{"compound": "CaPbHfTiO6", "space_group": "Pm", "method": "PBEsol", "remark": "doubtful: the cell and its end members may not have kept one structure", "mixing energy relative to CaPbTi2O6 and CaPbHf2O6 in the Pmm2 structure [meV atom⁻¹]": 8.456}